At the ωB97M-V//r2SCAN+rVV10 level, the reaction [C6H4N3]* + MoO2Cl2 → Cl* + [C6H4N3]MoO2Cl at a full inhibitor layer of benzotriazole (bound by benzotriazole + NH2* → C6H4N3* + NH3; 3.4 per nm²) on amorphous Si3N4 with 4.3 NH2 and 4.3 NH per 100 Å² of surface (1.16 nm² surface unit cell) (remark: not checked against measurements; its edge-sharing tetrahedra may be unusually reactive; one patch of a glass that a learned potential made; the slab has a lower form) shows an adsorbed-product state energy with respect to the isolated reactants of 0.15 eV and an overall reaction energy, separated reactants to separated products of 0.82 eV.
According to HSE06 ΔSCF on r2SCAN+rVV10 geometries, an Al atom (bonded to Cl, and to O of the surface) of intact adsorbed AlCl on hydroxylated α-Al2O3(0001) slab carrying 15.3 bridging OH groups per square nanometer of surface (adsorbed at a surface density of 0.73 × 10¹⁴ per cm²) (remark: its lab check passed, but had no case like this; partly dissociated, with a bond stretched by over 18%; its calibration, in a metal, may not carry over) has a BE(Al 2p3/2) relative to E_vac of the surface prior to adsorption (single-line experimental calibration) of 77.58 eV.
At the optB88-vdW//rev-vdW-DF2 level, CH3O* dissociation to HCHO* + H* at the (110) surface of tungsten (remark: the same calculation in rev-vdW-DF2 missed its lab check) shows an energy barrier for the surface reaction from the adsorbed initial state of 0.93 eV.
At the RPBE//rev-vdW-DF2 level, AlHBr adsorbed on Al-terminated Al3Ti(110) (remark: the same calculation in rev-vdW-DF2 missed its lab check) shows an energy of formation from Al(s) and HBr(g) of -1.58 eV.
At the ωB97M-V//ωB97X-D3(BJ) level, gaseous SiF2(NEtMe)⁺ (cation of: (ethylmethylamido)difluorosilicon) shows a 2S+1 (ground state) of 1.
At the one-shot HSE06 on r2SCAN+rVV10 orbitals and geometries level, an unsupported 6-cation-layer ZrO2 (001) slab cleaved from the tetragonal P42/nmc phase (indexed with a = 3.6 Å, b = 3.6 Å, c = 5.2 Å, coverage of 1 H2O per 26 Å² on each surface) (remark: not checked against measurements) shows an E_rel of the parent crystal (reference: bulk monoclinic P21/c) of 96.6 meV per cation.
At the r2SCAN+rVV10 level, the reaction Si-O + H2O → Si-OH + H-O of one molecule with one Si-O bond in FSG (SiOF) with 7 at.% F (modeled as Si36F8O68) (one Si–O–Si linkage of 135° picked for low TS energy, reacting bond 1.62 Å, with 1 F and 3 O on the attacked Si and 2 Si on the leaving O) (remark: this method missed its lab check on reaction energies; the glass is a bond-switching model) shows an energy of reaction from the separated gas molecule and glass, negative when energetically favored of -0.40 eV.
At the r2SCAN+rVV10 level, XeF2/Pt(111), clean surface (coverage 0.94 per nm², reacted: split into Xe (on Pt) and 2 × F (on Pt), 2 Xe-F bonds opened) (remark: this method missed its lab check; other products may be lower) shows a reactive adsorption energy from the gas (negative if exothermic) of -3.14 eV.